{"compound": "interstitial H near the interface of Al2O3 on As-terminated In0.5Ga0.5As(001)", "system": "1.6 Å into the In0.5Ga0.5As from interface 2, the lower As-terminated (001) face of In0.5Ga0.5As against Al2O3, bonded to 1 As at charge +1, bonded to 1 As at charge -1, Fermi level at the VBM of In0.5Ga0.5As, against H2 molecules", "method": "HISS", "remark": "one site in one model; not converged with the cell's size; not checked against measurements", "formation energy (charge -1) [eV]": 0.94}
{"compound": "gaseous TeMe(NHMe)⁺", "system": "doublet, cation of: methyl(methylamido)tellurium", "method": "ωB97X-D3(BJ)", "Te-C distance (center to ligand) [Å]": 2.103, "Te-N distance [Å]": 1.933, "C-Te-N angle [degrees]": 96}
{"compound": "NH3 adsorbed on Ru(0001) precovered with 1.3 dmbd per nm²", "system": "1.59 nm² cell, dmbd: 2,3-dimethylbutadiene", "method": "optB88-vdW//rev-vdW-DF2", "remark": "the same calculation in rev-vdW-DF2 missed its lab check on clean surfaces; the clean surface's cell may differ in width", "change in adsorption energy from the clean surface (positive if weaker) [eV]": 0.26}
{"compound": "trisilicon tetranitride", "system": "primary knock-on nitrogen atom, beta-Si3N4, struck atom on a threefold rotation axis, 3 bonds to Si, simulation box of 182 atoms at 0 K, momentum transferred at approx. 3° to [0001], 87° from the vector to a bonded atom, N atom 2.9 Å ahead and 0.1 Å off the recoil line", "method": "r2SCAN molecular dynamics", "remark": "not checked against measurements; from the kinematics of one head-on collision with a free atom", "minimum H ion energy to give the threshold recoil (for any lasting damage) [eV]": 65.5, "minimum He ion energy to give the threshold recoil (for any lasting damage) [eV]": 23.7, "minimum B ion energy to give the threshold recoil (for any lasting damage) [eV]": 16.7, "minimum F ion energy to give the threshold recoil (for any lasting damage) [eV]": 16.8, "minimum Ar ion energy to give the threshold recoil (for any lasting damage) [eV]": 21.3, "minimum As ion energy to give the threshold recoil (for any lasting damage) [eV]": 30.9}
{"compound": "regular Si-Si bond with added O near the interface of nitrided SiO2 on Si(001)", "system": "Si side of interface 1, d = 1.2 Å", "method": "HSE06", "remark": "one site in one model; not checked against measurements", "passivation reaction energy (negative if exothermic) exchanging atoms with O2 molecules (Fermi level at mid-gap of Si) [eV]": -4.31, "passivation reaction energy (negative if exothermic) from H2O, releasing H2 (Fermi level at mid-gap of Si) [eV]": -1.69}
{"compound": "acid dissociation [TaO(C2H4NO2)(OH)2(H2O)] ⇌ [TaO(C2H4NO2)(OH)3]⁻ + H⁺ in water", "system": "ligand, in any protonation state: glycinate", "method": "PBE0-D3(BJ)/SMD//B3LYP-D4 with 12 explicit outer waters", "remark": "the same calculation in ωB97M-V/SMD missed its lab check; the method's mean absolute error on like measurements is 2.2 log units", "pKa at 25 °C": 5.7}
{"compound": "CH* on Si-terminated t-WSi2(112)", "method": "r2SCAN+rVV10//rev-vdW-DF2", "remark": "the same calculation in rev-vdW-DF2 missed its lab check; the surface itself rearranges", "formation energy (against CH4(g) and H2(g)) [eV]": 0.81}
{"compound": "underdense amorphous InGaZnO4 of density 5.53 g/cm³", "system": "O atom (bonded to 1 In and 3 Zn at 1.92 to 2.29 Å), quenched, defect-free, sample ID 3", "method": "r2SCAN with semicore states", "remark": "such values missed their lab check; a learned potential made the glass", "quadrupole coupling C_Q of ¹⁷O [MHz]": -1.81}